Computed values

Within r2SCAN, Mg₂CuGa (space group Cmcm, no. 63) is found to have an interband contribution to ε2 at 3 eV of 12 and an interband contribution to ε2 at 5 eV of 3.2.
BaCoZnGa2 (space group P4/mmm) was studied in r2SCAN, where its interband contribution to ε2 at 3 eV equals 19 and its interband contribution to ε2 at 5 eV equals 6.2.
PtAu₄ (space group Cmmm, no. 65) was studied in r2SCAN, where its interband contribution to ε2 at 0.5 eV equals 57, its interband contribution to ε2 at 0.75 eV equals 32, its interband contribution to ε2 at 1 eV equals 21, its interband contribution to ε2 at 1.25 eV equals 16, its interband contribution to ε2 at 1.5 eV equals 14 and its interband contribution to ε2 at 2 eV equals 13.
Within r2SCAN, CaNi₂Sb₂ (space group I4/mmm, no. 139) is found to have an interband contribution to ε2 at 0.5 eV of 29, an interband contribution to ε2 at 0.75 eV of 16, an interband contribution to ε2 at 1 eV of 10, an interband contribution to ε2 at 1.25 eV of 13, an interband contribution to ε2 at 1.5 eV of 14 and an interband contribution to ε2 at 2 eV of 14.
Within r2SCAN+rVV10, InHF (space group C2/m, no. 12) is found to have an interband contribution to ε2 at 0.5 eV of 4.9, an interband contribution to ε2 at 0.75 eV of 12, an interband contribution to ε2 at 1 eV of 13, an interband contribution to ε2 at 1.25 eV of 8.5, an interband contribution to ε2 at 1.5 eV of 6.1 and an interband contribution to ε2 at 2 eV of 4.1.
Within r2SCAN+rVV10, Ba2PtBi3 (space group Fmmm) is found to have an interband contribution to ε2 at 0.5 eV of 24, an interband contribution to ε2 at 0.75 eV of 17, an interband contribution to ε2 at 1 eV of 13, an interband contribution to ε2 at 1.25 eV of 15, an interband contribution to ε2 at 1.5 eV of 15 and an interband contribution to ε2 at 2 eV of 17.
CaNi₂As₂ (space group P3̄m1, no. 164) was studied in r2SCAN, where its interband contribution to ε2 at 3 eV equals 3.4 and its interband contribution to ε2 at 5 eV equals 5.9.
Within r2SCAN+rVV10, C6H8FeN10O2S2 (space group C2/c) is found to have an interband contribution to ε2 at 0.5 eV of 0.08, an interband contribution to ε2 at 0.75 eV of 0.42, an interband contribution to ε2 at 1 eV of 0.25, an interband contribution to ε2 at 1.25 eV of 0.00, an interband contribution to ε2 at 1.5 eV of 0.00 and an interband contribution to ε2 at 2 eV of 0.44.
Zr₂MnRu (space group P4/mmm, no. 123) was studied in r2SCAN, where its interband contribution to ε2 at 3 eV equals 16 and its interband contribution to ε2 at 5 eV equals 11.
Within r2SCAN, Ba₃Pd₄Al₂ (space group C2/m, no. 12) is found to have an interband contribution to ε2 at 3 eV of 7.5 and an interband contribution to ε2 at 5 eV of 4.4.
La₂Pd₆Ga (space group P3̄m1, no. 164) was studied in r2SCAN, where its interband contribution to ε2 at 0.5 eV equals 45, its interband contribution to ε2 at 0.75 eV equals 23, its interband contribution to ε2 at 1 eV equals 19, its interband contribution to ε2 at 1.25 eV equals 17, its interband contribution to ε2 at 1.5 eV equals 19 and its interband contribution to ε2 at 2 eV equals 21.
Within r2SCAN, Mg₃Ag₆In₂ (space group C2/m, no. 12) is found to have an interband contribution to ε2 at 0.5 eV of 93, an interband contribution to ε2 at 0.75 eV of 58, an interband contribution to ε2 at 1 eV of 28, an interband contribution to ε2 at 1.25 eV of 17, an interband contribution to ε2 at 1.5 eV of 16 and an interband contribution to ε2 at 2 eV of 23.
BaCu₅AuP₂ (space group P4/mmm, no. 123) was studied in r2SCAN, where its interband contribution to ε2 at 3 eV equals 9.6 and its interband contribution to ε2 at 5 eV equals 5.9.
Within r2SCAN, Y₆AgAl₅ (space group Cmmm, no. 65) is found to have an interband contribution to ε2 at 0.5 eV of 20, an interband contribution to ε2 at 0.75 eV of 12, an interband contribution to ε2 at 1 eV of 17, an interband contribution to ε2 at 1.25 eV of 25, an interband contribution to ε2 at 1.5 eV of 35 and an interband contribution to ε2 at 2 eV of 27.
Within r2SCAN+rVV10, La4P3S (space group Cmmm) is found to have an interband contribution to ε2 at 3 eV of 6.1 and an interband contribution to ε2 at 5 eV of 7.2.
Mg₆HgCd₂ (space group P6̄2m, no. 189) was studied in r2SCAN, where its interband contribution to ε2 at 0.5 eV equals 126, its interband contribution to ε2 at 0.75 eV equals 66, its interband contribution to ε2 at 1 eV equals 64, its interband contribution to ε2 at 1.25 eV equals 67, its interband contribution to ε2 at 1.5 eV equals 54 and its interband contribution to ε2 at 2 eV equals 20.